{"formula": "dual cation-doped m-Hf0.5Zr0.5O2 (P21/c) with Al on 3.12% and Sc on 3.12% of cation sites and charge-compensating vacancies on 1.56% of O sites", "case": "fully relaxed, single Hf15Zr15AlScO63 SQS", "xc": "DFT-r2SCAN", "mean static permittivity (at fixed strain)": 18.7, "lowest principal static permittivity (at fixed strain)": 15.9, "middle principal static permittivity (at fixed strain)": 19.6, "highest principal static permittivity (at fixed strain)": 20.6}
{"formula": "tetragonal (P42/nmc) Hf0.5Zr0.5O2 with Al on 6.25% of the cation sites, compensating vacancies on 1.56% of the O sites and uncompensated vacancies on 1.56% of the O sites", "case": "stress-free, one quasi-random Hf15Zr15Al2O62 cell", "xc": "DFT-r2SCAN", "remark": "the same calculation in r2SCAN+rVV10 missed its lab check; the tetragonal cell is distorted, and is tetragonal only on average; the cell is held, and may deform if free; linear only in small fields; functionals disagree widely", "mean static permittivity (at fixed strain)": 46.8, "lowest principal static permittivity (at fixed strain)": 19.6, "middle principal static permittivity (at fixed strain)": 47.4, "highest principal static permittivity (at fixed strain)": 73.4}
{"formula": "monoclinic (P21/c) Hf0.5Zr0.5O2 with Nb on 12.5% of the cation sites and compensating vacancies on 3.12% of the cation sites", "case": "stress-free, one quasi-random Zr14Hf13Nb4O64 cell", "xc": "DFT-PBEsol", "mean static permittivity (at fixed strain)": 20.6, "lowest principal static permittivity (at fixed strain)": 17.0, "middle principal static permittivity (at fixed strain)": 21.6, "highest principal static permittivity (at fixed strain)": 23.3}
{"formula": "anatase TiO2/SiO2 (001) superlattice", "case": "2 and 2 cation planes in turn, stress-free, space group P21/m, the ideal anatase cell's axes a ≤ b, single domain at 0 K and fixed strain", "xc": "DFT (LDA)", "remark": "the same calculation in r2SCAN+rVV10 missed its lab check", "mean static permittivity": 13.7, "static permittivity normal to the layers": 10.6, "static permittivity along a": 15.9, "static permittivity along b": 14.4, "static permittivity along c": 10.7}
{"formula": "tetragonal (P42/nmc) ZrO2 with La on 12.5% of the cation sites and compensating vacancies on 3.12% of the O sites, with the dopants clustered on neighbouring sites", "case": "unstrained Zr28La4O62 supercell", "xc": "DFT-r2SCAN", "remark": "the same calculation in r2SCAN+rVV10 missed its lab check; the tetragonal cell is distorted, and is tetragonal only on average", "mean static permittivity (at fixed strain)": 35.4, "lowest principal static permittivity (at fixed strain)": 25.5, "middle principal static permittivity (at fixed strain)": 35.1, "highest principal static permittivity (at fixed strain)": 45.6}
{"formula": "O-deficient, Cr-doped monoclinic Hf0.5Zr0.5O2 (P21/c), 6.25% of cation sites holding Cr and 1.56% of O sites empty for charge neutrality", "case": "fully relaxed, single Hf15Zr15Cr2O63 SQS", "xc": "DFT-PBEsol", "mean static permittivity (at fixed strain)": 19.5, "lowest principal static permittivity (at fixed strain)": 16.2, "middle principal static permittivity (at fixed strain)": 19.8, "highest principal static permittivity (at fixed strain)": 22.4}
{"formula": "polar orthorhombic (Pca21) ZrO2 with Al on 6.25% of the cation sites and compensating vacancies on 1.56% of the O sites, with the dopants filling adjacent cation planes in turn, normal to the polar phase's b axis", "case": "unstrained Zr30Al2O63 supercell", "xc": "DFT (LDA)", "mean static permittivity (at fixed strain)": 26.6, "static permittivity along the long axis a (at fixed strain)": 20.3, "static permittivity along b (at fixed strain)": 27.5, "static permittivity along the polar axis c (at fixed strain)": 32.1}
{"formula": "O-deficient, Cr-doped monoclinic HfO2 (P21/c), 12.5% of cation sites holding Cr and 3.12% of O sites empty for charge neutrality", "case": "fully relaxed, single Hf28Cr4O62 SQS", "xc": "DFT-PBEsol", "remark": "the gap is narrow, which makes responses unsure", "mean static permittivity (at fixed strain)": 17.6, "lowest principal static permittivity (at fixed strain)": 15.1, "middle principal static permittivity (at fixed strain)": 18.4, "highest principal static permittivity (at fixed strain)": 19.4}